We ran r²SCAN on tetragonal AlAu₆Cu₂ (P4₂/mnm) and found that its worst-axis resistivity scaling figure of merit ρ0 × λ is 12.6 ×10⁻¹⁶ Ω m².
When tetragonal AgFeSrP (P4/nmm) is calculated with r²SCAN, the worst-axis resistivity scaling figure of merit ρ0 × λ is 69.2 ×10⁻¹⁶ Ω m².
We ran r²SCAN on rhombohedral Sn₂Au₄MgCa (R3̄m) and found that its worst-axis resistivity scaling figure of merit ρ0 × λ is 19.8 ×10⁻¹⁶ Ω m².
We ran r²SCAN on orthorhombic FeLaGe₂ (Cmmm) and found that its worst-axis resistivity scaling figure of merit ρ0 × λ is 45.3 ×10⁻¹⁶ Ω m².
We ran r²SCAN on Sr3Ni2Cu4P6 (Immm) and found that its worst-axis resistivity scaling figure of merit ρ0 × λ is 25.3 ×10⁻¹⁶ Ω m².
When orthorhombic PtSrSi₂ (Cmcm) is calculated with r²SCAN, the worst-axis resistivity scaling figure of merit ρ0 × λ is 41.4 ×10⁻¹⁶ Ω m².
We ran r²SCAN on hexagonal Cr₆UP₄ (P6̄m2) and found that its worst-axis resistivity scaling figure of merit ρ0 × λ is 72.5 ×10⁻¹⁶ Ω m².
We ran r²SCAN on CaMgIr2Ga2 (P-3m1) and found that its worst-axis resistivity scaling figure of merit ρ0 × λ is 50.9 ×10⁻¹⁶ Ω m².